Simulation summary

orthorhombic LiGaSSe in Pmn21, (100) surface, film 3.9 angstroms in thickness
functional: PBEsol
⟨d_NN⟩: 2.347 Å
film thickness (nucleus to nucleus): 2.402 Å
minimum interatomic distance: 2.252 Å